Computed values

Crystal & System & Functional & Remark & Infrared intensity (per cell, field normal to the surface) [km/mol] \\
\hline
α-cristobalite SiO$_{2}$(101) slab bearing 4.9 single silanols (≡Si-OH) per square nanometer of surface & band of the bend of OH bonded to Hf (2 modes per cell) at the reacting site before the step Hf-O-H* + Zr(NMe2)4 → Hf-O-Zr(NMe2)3* + HNMe2 (earlier: HfCl4 binds at O-H and loses Cl as HCl, then H2O replaces the grafted group's Cl with OH, releasing HCl (three times)), A$_{cell}$ = 1.6 nm² & r²SCAN+rVV10 & not checked against measurements; less sure, as it couples to atoms that were held & 7.5 \\